Simulation summary

Calculations on cinnabar-type HgO (+0.8% uniaxial strain along [0001]) with rVV10 yield an E_strain of 0.160 meV atom⁻¹ and a tension-positive uniaxial stress of 0.377 GPa. With r²SCAN, we obtain for ordered Sn0.25Si0.75 (#164) (at 4.5 GPa) a unit cell dimension a of 3.953 angstrom, a unit-cell parameter c of 13.16 angstrom, a ρ of 3.784 g cm⁻³, a nearest-neighbor distance averaged over all atoms of 2.380 angstrom, a distance from tin to the closest atom in its first coordination shell of 2.489 angstrom and a first-shell Sn bond distance (max.) of 2.560 angstrom.